Computed values

r²SCAN+rVV10 gives CoCp(CO)2 adsorbed on hydroxylated bixbyite In2O3(111), with 3.4 bridging OH per nm² (coverage 0.56 per nm², intact) (remark: a bond of the surface opens) a net Bader charge on the adsorbate of -0.01 e and a vacuum level shift on adsorption of -0.04 eV. HSE06 on r²SCAN geometries predicts that a Zn atom (bonded to 4 O; 2.24 Å from the defect) at an O vacancy with one H 2.7 Å away (charge -1; as H on metal; the missing O was bonded to 1 In and 3 Zn; the metals nearest to the vacant site are Zn at 1.6 Å, Zn at 1.8 Å, In at 2.0 Å, Zn at 2.2 Å and Zn at 3.1 Å) in amorphous InGaZnO_x (In/Ga/Zn molar ratio 5/1/6) (remark: such values missed their lab check; a learned potential made the glass; it may ionize in a larger cell; metals trap two of the electrons, and in HSE06 such forms are almost never as stable as charge +1) has a quadrupole coupling C_Q of ⁶⁷Zn of -29.6 MHz. DFT-r2SCAN gives Ga_Ru in a-Ru37Ta37N26 (average over sites) (remark: a learned potential made the glass) a Bader charge of Ga of -0.04 e, a Bader volume of Ga of 14.1 Å³, a magnetic moment of Ga of 0 μB and a distance from Ga to its nearest atom of 2.55 Å. LAK on r²SCAN geometries predicts that an O atom (bonded to 2 In and 2 Ga; 3.61 Å from the defect) at an O vacancy holding one H (charge -1; as H on metal; the missing O was bonded to 1 In, 1 Ga and 1 Zn; nearest metals In at 1.7 Å, Ga at 1.8 Å, Ga at 2.7 Å, Ga at 3.1 Å and In at 3.7 Å) in amorphous In-Ga-Zn oxide (In:Ga:Zn = 3:2:1) (remark: such values missed their lab check; a learned potential made the glass; metals trap two of the electrons, and in HSE06 such forms are almost never as stable as charge +1; includes a lasting rearrangement of the glass; the sign means little, as η is near 1) has a quadrupole coupling C_Q of ¹⁷O of 2.26 MHz. PBEsol ΔSCF on r²SCAN+rVV10 geometries predicts that an F atom (bonded to Si) of intact adsorbed SiF2 on clean (001)-oriented C54 TiSi2 surface (at a coverage of 0.64/nm²) (remark: not checked against measurements; the thin slab distorts; the surface is metastable, as it has a lower form; a bond of the surface opens) has a core-level F 1s binding-energy shift (relative to F bonded to Si in gaseous SiF2, after adding the adsorbate-free surface's work function) of -3.42 eV. LAK on r²SCAN geometries gives an O atom (bonded to 2 Ga and 1 Zn; 3.90 Å from the defect) at interstitial H (charge +1; as a hydroxyl; nearest metals Ga at 2.4 Å, Ga at 2.5 Å, Zn at 2.8 Å, Zn at 2.8 Å and Ga at 3.0 Å) in non-crystalline Ga-Zn oxide of metal composition Ga:Zn = 1:1 (remark: such values missed their lab check; a learned potential made the glass) a quadrupole coupling C_Q of ¹⁷O of 3.79 MHz. r²SCAN+rVV10 gives a loss peak (mostly the rock of CH3 bonded to N) in the infrared difference spectrum (after less before, reacting groups only, field normal to the surface, 20 cm-1 line width) of the step N-Hf(NH2)(NMe2)2* + NH3 → N-Hf(NH2)2(NMe2)* + HNMe2 (earlier: Hf(NMe2)4 binds at N-H and loses NMe2 as HNMe2, then NH3 replaces the grafted group's NMe2 with NH2, releasing HNMe2) on (0001) surface of β-Si3N4 bearing 6.0 NH2 and 6.0 NH per square nanometer (in-plane cell area of 1.5 nm²) (remark: not checked against measurements; the product may have lower forms) an infrared intensity lost (per cell, as that of one line of the same height) of 13 km/mol. PBE0-D3(BJ) on r²SCAN+rVV10 geometries gives the reaction Si-O + NH3 → Si-NH2 + H-O of one molecule with one Si-O bond in low-density amorphous SiO2 network (one site chosen for a low-lying TS, d(Si–O) = 1.63 Å, ∠Si–O–Si = 125°, 4 O on the attacked Si, 2 Si on the leaving O) (remark: not checked against measurements; the glass is a bond-switching model) an energy of the molecule beside the bond before it reacts (relative to the free gas and the empty glass) of -0.85 eV. r²SCAN with semicore states gives a Ga atom (bonded to 5 O at 1.86 to 2.21 Å) in non-crystalline In-Ga oxide of metal composition In:Ga = 1:5 (quenched structure 8, no defects) (remark: such values missed their lab check; a learned potential made the glass) a quadrupole coupling C_Q of ⁷¹Ga of -26.6 MHz. RPBE on r²SCAN geometries gives vacancy-mediated migration of platinum in cubic HfC (space group Fm-3m) (replacing carbon, with a carbon-site vacancy as its partner) (remark: not checked against measurements) a solute-vacancy binding energy (positive if they attract) of 0.22 eV. optB88-vdW//rev-vdW-DF2 predicts that atomic H adsorbed on Co/Si-terminated CoSi(100) precovered with 0.6 iPr-dad per nm² (1.56 nm² cell, iPr-dad: 1,4-diisopropyl-1,4-diazabutadiene) (remark: the same calculation in rev-vdW-DF2 missed its lab check on clean surfaces) has a formation energy (against H2(g)) of -0.36 eV. DFT-r2SCAN gives cubic RuSi (space group Pm-3m) (tensile loading in the [211] direction, uniaxial stress state) (remark: past the first instability in r2SCAN) a transverse strain (perpendicular to the load and to [01-1], at 7.5% tensile strain) of -2.2 %, a transverse strain (perpendicular to the load and to [01-1], at 10% tensile strain) of -2.7 %, a transverse strain (perpendicular to the load and to [01-1], at 12.5% tensile strain) of -3.0 %, a transverse strain (perpendicular to the load and to [01-1], at 15% tensile strain) of -3.3 %, a transverse strain (perpendicular to the load and to [01-1], at 17.5% tensile strain) of -3.7 % and a transverse strain (perpendicular to the load and to [01-1], at 20% tensile strain) of -4.0 %. rev-vdW-DF2 predicts that the SiH2I–I bond-breaking step SiH2I2* → SiH2I* + I* on Si-terminated NiSi2(111) with 1.7 PF3 nm⁻² preadsorbed (in-plane cell area 1.15 nm²) (remark: this method missed its lab check on clean surfaces' barriers; only an estimate, as no saddle converged; it binds differently on the clean surface) has an energy of the transition state less that on the clean surface, both relative to the gas of -0.17 eV. DD-PBE0 + transition-state theory with r²SCAN prefactors gives an O vacancy that has trapped two H in amorphous InGaZnO4 (average over sites) (remark: a learned potential made the glass; not checked against measurements) a log10 of the lowest-barrier hop's rate per second (charge 0, from two H on metals to one H on metal and a hydroxyl, at 100 °C) of -3.3 and a log10 of the lowest-barrier hop's rate per second (charge 0, from two H on metals to one H on metal and a hydroxyl, at 250 °C) of 1.4. ωB97M-V/C-PCM//B3LYP-D4 gives wet-etch hydrolysis of the Si-O bond of Si(CH2CH2CF3)(OH)2-OSiH3 by water with H3PO4 as helper (cluster stand-in for a low-k film or silane monolayer) (with 3 extra explicit water molecules and 1 M etchant, via an associative route) (remark: this method missed its lab check; in ωB97M-V/SMD it lies below a neighboring minimum, so is no barrier from that side) a Gibbs energy of the first transition state relative to the separated reactants (Si-O forms, 25 °C) of 75.2 kJ/mol and a Gibbs energy of the second transition state relative to the separated reactants (H transfer, 25 °C) of 91.7 kJ/mol. ωB97X-D3(BJ) predicts that the protolytic elimination of HF from InF3 + H2O2 to form In(OOH)F2 in the gas phase has a reaction entropy at 298 K and 1 bar of -3.8 J/(mol K) and a zero-point contribution to the reaction enthalpy of -6.3 kJ/mol.